At the harmonic transition-state theory on rev-vdW-DF2 level, the bond scission of adsorbed CCCCC that gives CCC* and C2* on the Si-terminated (10$\bar{1}$2) surface of TaSi$_{2}$ (remark: this method missed its lab check on barriers; the surface itself rearranges) shows a log10 of the forward rate constant in s⁻¹ (200 °C) of 4.2, a log10 of the forward rate constant in s⁻¹ (300 °C) of 5.8, a log10 of the forward rate constant in s⁻¹ (400 °C) of 7.0 and a log10 of the backward rate constant in s⁻¹ (300 °C, per site at unit coverages) of 2.7.
At the harmonic transition-state theory on r²SCAN+rVV10//rev-vdW-DF2 level, the reaction Ru(Me-amd)2* + O* → Ru(Me-amd)* + CH3NC(CH3)(O)NCH3* on Ru(10-15) (Me-amd: N,N'-dimethylacetamidinate) (remark: the same calculation in rev-vdW-DF2 missed its lab check on barriers; the saddle is only one stage's, and another may be higher; the barrier may be too low, as DFT didn't follow the whole path; the barrier may be far too high, as the path may not begin at the reactant's lowest pose; DFT didn't follow the whole path) shows a log10 of the forward rate constant in s⁻¹ (200 °C, per site at unit coverages) of -8.6, a log10 of the forward rate constant in s⁻¹ (300 °C, per site at unit coverages) of -5.0, a log10 of the forward rate constant in s⁻¹ (400 °C, per site at unit coverages) of -2.4 and a log10 of the backward rate constant in s⁻¹ (300 °C, per site at unit coverages) of 3.1.
According to harmonic transition-state theory on optB88-vdW//rev-vdW-DF2, CH$_{2}$CC* → CHCC* + H* on Ir(211) (remark: the same calculation in rev-vdW-DF2 missed its lab check on barriers) has a log10 of the forward rate constant in s⁻¹ (200 °C) of 1.6, a log10 of the forward rate constant in s⁻¹ (300 °C) of 3.7, a log10 of the forward rate constant in s⁻¹ (400 °C) of 5.2 and a log10 of the backward rate constant in s⁻¹ (300 °C, per site at unit coverages) of 5.4.
According to harmonic transition-state theory on r²SCAN+rVV10//rev-vdW-DF2, CH$_{2}$C* → CHC* + H* on Rh(111) (remark: the same calculation in rev-vdW-DF2 missed its lab check on barriers; the slab's lower magnetic state isn't used) has a log10 of the forward rate constant in s⁻¹ (200 °C) of 2.6, a log10 of the forward rate constant in s⁻¹ (300 °C) of 4.5, a log10 of the forward rate constant in s⁻¹ (400 °C) of 5.8 and a log10 of the backward rate constant in s⁻¹ (300 °C, per site at unit coverages) of 5.2.
At the harmonic transition-state theory on optB88-vdW//rev-vdW-DF2 level, Al(CH$_{3}$)ClF* → Al(CH$_{3}$)Cl* + F* on Al/Ir-terminated IrAl(110) (remark: the same calculation in rev-vdW-DF2 missed its lab check on barriers) shows a log10 of the forward rate constant in s⁻¹ (200 °C) of 2.8, a log10 of the forward rate constant in s⁻¹ (300 °C) of 4.8, a log10 of the forward rate constant in s⁻¹ (400 °C) of 6.2, a log10 of the backward rate constant in s⁻¹ (300 °C, per site at unit coverages) of 10.4 and a log10 of the reaction probability per collision from the gas (300 °C) of 0.0.
According to harmonic transition-state theory on rev-vdW-DF2, CH$_{3}$NHCHCH$_{2}$* → CH$_{3}$NHCCH$_{2}$* + H* on Ni(111) (remark: this method missed its lab check on barriers) has a log10 of the forward rate constant in s⁻¹ (200 °C) of 8.0, a log10 of the forward rate constant in s⁻¹ (300 °C) of 8.9, a log10 of the forward rate constant in s⁻¹ (400 °C) of 9.5, a log10 of the backward rate constant in s⁻¹ (300 °C, per site at unit coverages) of 8.1 and a log10 of the reaction probability per collision from the gas (300 °C) of 0.0.
At the harmonic transition-state theory on r²SCAN+rVV10//rev-vdW-DF2 level, MoO$_{2}$(C$_{2}$H$_{5}$)Cl* → MoO$_{2}$(C$_{2}$H$_{4}$)Cl* + H* on Mo(110) (remark: the same calculation in rev-vdW-DF2 missed its lab check on barriers) shows a log10 of the forward rate constant in s⁻¹ (200 °C) of 6.2, a log10 of the forward rate constant in s⁻¹ (300 °C) of 7.3, a log10 of the forward rate constant in s⁻¹ (400 °C) of 8.2 and a log10 of the backward rate constant in s⁻¹ (300 °C, per site at unit coverages) of 0.3.
At the harmonic transition-state theory on r²SCAN+rVV10//rev-vdW-DF2 level, the elementary step Ti(N(CH$_{3}$)$_{2}$)(NH)* + H* → Ti(NH)* + HN(CH$_{3}$)$_{2}$* over TiN(100) with mixed N/Ti termination (remark: the same calculation in rev-vdW-DF2 missed its lab check on barriers; the saddle is only one stage's, and another may be higher; DFT didn't follow the whole path) shows a log10 of the forward rate constant in s⁻¹ (200 °C, per site at unit coverages) of -6.4, a log10 of the forward rate constant in s⁻¹ (300 °C, per site at unit coverages) of -2.9, a log10 of the forward rate constant in s⁻¹ (400 °C, per site at unit coverages) of -0.5 and a log10 of the backward rate constant in s⁻¹ (300 °C, per site at unit coverages) of 8.7.
According to harmonic transition-state theory on RPBE//rev-vdW-DF2, the reaction Mo((CH3)3CN)* → Mo(CH3C(CH2)(CH3)N)* + H* on Si-terminated tetragonal MoSi2(112) (remark: the barrier may be too low, as DFT didn't follow the whole path) has a log10 of the forward rate constant in s⁻¹ (200 °C) of 1.5, a log10 of the forward rate constant in s⁻¹ (300 °C) of 3.4, a log10 of the forward rate constant in s⁻¹ (400 °C) of 4.8 and a log10 of the backward rate constant in s⁻¹ (300 °C, per site at unit coverages) of 2.7.
According to harmonic transition-state theory on RPBE//rev-vdW-DF2, WO$_{2}$Cl$_{2}$_ads + BH$_{2}$_ads → WO$_{2}$Cl_ads + BH$_{2}$Cl_ads over W(110) (remark: a pose with a barely broken bond is lower; an earlier saddle may be higher) has a log10 of the forward rate constant in s⁻¹ (200 °C, per site at unit coverages) of 6.6, a log10 of the forward rate constant in s⁻¹ (300 °C, per site at unit coverages) of 7.5 and a log10 of the forward rate constant in s⁻¹ (400 °C, per site at unit coverages) of 8.2.
At the harmonic transition-state theory on optB88-vdW//rev-vdW-DF2 level, the surface step AlH(CH3)2* + TiI4* → AlH(CH3)2I* + TiI3* on the aluminum-terminated (110) face of Al3Ti (remark: the same calculation in rev-vdW-DF2 missed its lab check on barriers) shows a log10 of the forward rate constant in s⁻¹ (200 °C, per site at unit coverages) of 12.1, a log10 of the forward rate constant in s⁻¹ (300 °C, per site at unit coverages) of 12.3 and a log10 of the forward rate constant in s⁻¹ (400 °C, per site at unit coverages) of 12.4.
According to harmonic transition-state theory on RPBE//rev-vdW-DF2, the reaction Al(CH3)3* + TaI5* → Al(CH3)3I* + TaI4* on Al-terminated Al3Ta(110) (remark: only an estimate, as no saddle converged; further bonds break past the saddle) has a log10 of the forward rate constant in s⁻¹ (200 °C, per site at unit coverages) of 3.4, a log10 of the forward rate constant in s⁻¹ (300 °C, per site at unit coverages) of 4.9, a log10 of the forward rate constant in s⁻¹ (400 °C, per site at unit coverages) of 6.0 and a log10 of the backward rate constant in s⁻¹ (300 °C, per site at unit coverages) of -6.0.
At the harmonic transition-state theory on optB88-vdW//rev-vdW-DF2 level, the reaction AlH(Me-amd)* → Al(Me-amd)* + H* on Co(0001) (Me-amd: N,N'-dimethylacetamidinate) (remark: the same calculation in rev-vdW-DF2 missed its lab check on barriers) shows a log10 of the forward rate constant in s⁻¹ (200 °C) of 3.6, a log10 of the forward rate constant in s⁻¹ (300 °C) of 4.9, a log10 of the forward rate constant in s⁻¹ (400 °C) of 5.9 and a log10 of the backward rate constant in s⁻¹ (300 °C, per site at unit coverages) of 4.3.
According to harmonic transition-state theory on optB88-vdW//rev-vdW-DF2, SiClI(ads) → SiI(ads) + Cl(ads) on Si-terminated RhSi(011) (MnP type, axes b < a < c) (remark: the same calculation in rev-vdW-DF2 missed its lab check on barriers) has a log10 of the forward rate constant in s⁻¹ (200 °C) of 8.9, a log10 of the forward rate constant in s⁻¹ (300 °C) of 9.6, a log10 of the forward rate constant in s⁻¹ (400 °C) of 10.1 and a log10 of the backward rate constant in s⁻¹ (300 °C, per site at unit coverages) of 9.5.
At the harmonic transition-state theory on r²SCAN+rVV10//rev-vdW-DF2 level, the loss of iodine from SiIN(C(CH$_{3}$)(NCH$_{3}$))(CH$_{3}$)* to form SiN(C(CH$_{3}$)(NCH$_{3}$))(CH$_{3}$)* and I* on the Si-terminated (111) facet of NiSi$_{2}$ (remark: the same calculation in rev-vdW-DF2 missed its lab check on barriers) shows a log10 of the forward rate constant in s⁻¹ (200 °C) of 9.6, a log10 of the forward rate constant in s⁻¹ (300 °C) of 10.1, a log10 of the forward rate constant in s⁻¹ (400 °C) of 10.4 and a log10 of the backward rate constant in s⁻¹ (300 °C, per site at unit coverages) of 8.9.
At the harmonic transition-state theory on rev-vdW-DF2 level, the β-Mo$_{2}$N(001) surface reaction Mo(NH)Br(ad) + H(ad) → Mo(NH)(ad) + HBr(ad) (Mo/N termination) (remark: this method missed its lab check on barriers; probably too high; only an estimate, as no saddle converged) shows a log10 of the forward rate constant in s⁻¹ (200 °C, per site at unit coverages) of -16.5, a log10 of the forward rate constant in s⁻¹ (300 °C, per site at unit coverages) of -11.0 and a log10 of the forward rate constant in s⁻¹ (400 °C, per site at unit coverages) of -7.2.
According to harmonic transition-state theory on RPBE//rev-vdW-DF2, the reaction H2* → 2 H* on Si-terminated C54-TiSi2(111) (remark: DFT didn't follow the whole path) has a log10 of the forward rate constant in s⁻¹ (200 °C) of 5.9, a log10 of the forward rate constant in s⁻¹ (300 °C) of 6.4, a log10 of the forward rate constant in s⁻¹ (400 °C) of 6.8, a log10 of the backward rate constant in s⁻¹ (300 °C, per site at unit coverages) of 7.8 and a log10 of the reaction probability per collision from the gas (300 °C) of -5.4.
At the harmonic transition-state theory on r²SCAN+rVV10//rev-vdW-DF2 level, the reaction Al(iPr-amd)(CH3)* → Al(iPr-amd)* + CH3* on Al/Co-terminated CoAl(110) (iPr-amd: N,N'-diisopropylacetamidinate) (remark: the same calculation in rev-vdW-DF2 missed its lab check on barriers; no saddle, as the path falls straight to the products; the slab's lower magnetic state isn't used) shows a log10 of the forward rate constant in s⁻¹ (200 °C) of 12.5, a log10 of the forward rate constant in s⁻¹ (300 °C) of 12.6, a log10 of the forward rate constant in s⁻¹ (400 °C) of 12.6 and a log10 of the backward rate constant in s⁻¹ (300 °C, per site at unit coverages) of 5.3.
At the harmonic transition-state theory on RPBE//rev-vdW-DF2 level, the reaction H2* → 2 H* on Al/Sc-terminated Al3Sc(111) precovered with 13.8 N per nm² (slab area 1.16 × 10⁻¹⁴ cm² per cell) (remark: the surface itself rearranges; the layer rearranges into a lower form than its reference; counts from the reactant's rearranged layer; the layer is metastable) shows a log10 of the forward rate constant in s⁻¹ (200 °C) of 0.5, a log10 of the forward rate constant in s⁻¹ (300 °C) of 2.1, a log10 of the forward rate constant in s⁻¹ (400 °C) of 3.3 and a log10 of the backward rate constant in s⁻¹ (300 °C, per site at unit coverages) of -5.5.
According to harmonic transition-state theory on rev-vdW-DF2, the reaction CuCl* → Cu* + Cl* on Al-terminated θ-CuAl2(001) precovered with 15.7 Al per nm² (1.46 nm² cell) (remark: this method missed its lab check on clean surfaces' barriers; the surface itself rearranges; an adsorbed state may be short-lived; it may split as it lands) has a log10 of the forward rate constant in s⁻¹ (200 °C) of 11.9, a log10 of the forward rate constant in s⁻¹ (300 °C) of 12.0 and a log10 of the forward rate constant in s⁻¹ (400 °C) of 12.1.
At the harmonic transition-state theory on optB88-vdW//rev-vdW-DF2 level, bond cleavage in NH$_{2}$NH* yielding NH$_{2}$N* + H* on ε-TaN(10$\bar{1}$1) terminated by N atoms (remark: the same calculation in rev-vdW-DF2 missed its lab check on barriers) shows a log10 of the forward rate constant in s⁻¹ (200 °C) of 5.3, a log10 of the forward rate constant in s⁻¹ (300 °C) of 6.6, a log10 of the forward rate constant in s⁻¹ (400 °C) of 7.6 and a log10 of the backward rate constant in s⁻¹ (300 °C, per site at unit coverages) of -1.9.
According to harmonic transition-state theory on RPBE//rev-vdW-DF2, the reaction Al(iPr-amd)* → Al* + iPr-amd* on Cu(111) (iPr-amd: N,N'-diisopropylacetamidinate) has a log10 of the forward rate constant in s⁻¹ (200 °C) of -17.9, a log10 of the forward rate constant in s⁻¹ (300 °C) of -12.8, a log10 of the forward rate constant in s⁻¹ (400 °C) of -9.3 and a log10 of the backward rate constant in s⁻¹ (300 °C, per site at unit coverages) of 10.2.